formula; space group; method; formation energy [eV/atom]
CaEuCr2O6; #31; r²SCAN+U; -2.76
NiPd5Al2; #55; DFT-r2SCAN; -0.58